DFT results

At the DFT (PBEsol) level, monoclinic HfGeSiN4 (#6) shows a mean distance from the Hf site to its 4 nearest neighbours of 2.003 Å.

According to SevenNet-0 (machine-learned potential), monoclinic bismuth vanadium nitride (Bi3V3N8) (#6) (remark: doubtful: it relaxed to a cell whose proportions differ from the given one's by over 8%) has a lowest optical phonon at the zone centre (negative if imaginary) of -65.68 cm⁻¹.

At the HSE06+D4 level, CaZn3O4 (R3m) (-2.4% uniaxial strain along [11-20]) shows a calculated band gap of 2.67 eV.

According to DFT (PBE), cubic MgAg2 intermetallic (#227) (remark: doubtful: the k-mesh, or the interpolation on it, may be too coarse) has a density of states within about 0.4 eV of the Fermi level of 0.407 states/eV per atom.

According to GFN1-xTB (tight binding), trigonal Sn2Si5Ge (#156) (uniaxially strained by +0.5% along [11-20]) has an energy relative to the unstrained cell of 0.125 meV/atom and a uniaxial stress, positive in tension of 0.351 GPa.

According to DFT-LDA, monoclinic niobium platinum sulfide (NbPtS4) (#12) (1.5 GPa) has a volume of 17.6 Å³/atom.

At the DFT (PBEsol) level, tetragonal hafnium zirconium oxide (HfZrO4) (#115) (uniaxially strained by +3% along [001]) shows a volume of 11.2 Å³/atom.

Measurements on Fe (α (bcc), Im-3m) find a density of 7.86 g/cm³. At the DFT-LDA level, cubic Fe (#229) (ferromagnetic (110) planes stacked antiferromagnetically) (remark: doubtful: the cells may differ in a second way, such as a distortion that only some of them made, so their differences needn't come from the stated change) shows a density of 9.637 g/cm³ and a mean distance to the nearest neighbour of 2.387 Å.

At the DFT-LDA level, orthorhombic tungsten molybdenum oxide (W2MoO9) (#65) (biaxially strained by -4.5% in the (010) plane, cell otherwise fixed) shows an energy relative to the unstrained cell of 113.6 meV/atom and a mean in-plane stress, positive in tension of -30.32 GPa.

At the RPBE level, rock-salt CoO (Fm-3m) (remark: not the ground state) shows a net magnetic moment of 1.48 μB/atom.

According to DFT (PBEsol), rhombohedral Zr2Ta3 intermetallic (#166) has a density of 12.60 g/cm³, a mean distance to the nearest neighbour of 2.866 Å, a lattice constant a of 4.755 Å, a lattice constant c of 14.65 Å and a mean distance from the Ta site to its 14 nearest neighbours of 3.107 Å.

At the GFN1-xTB (tight binding) level, rhombohedral tin germanide (SnGe) (#166) (+1.5% (0001) biaxial strain) shows a volume of 28.9 Å³/atom.

According to PBE+D3(BJ), rhombohedral In2SSeTe (#160) has a calculated band gap of 0.00 eV.

At the rigid-ion Morse (force field) level, Sr2CaTi3O9 (Cmmm) (-1% uniaxial strain along [010]) shows a volume of 11.8 Å³/atom.

According to rigid-ion Morse (force field), tetragonal Sr2MgGe2O7 (#113) (uniaxially strained by +0.5% along [001]) has a volume of 15.8 Å³/atom.

According to DFT (PBE), Nb4Zr2C3 (C2/m) (on the lattice of Nb4V2C3) has a density of states within about 0.2 eV of the Fermi level of 0.604 states/eV per atom.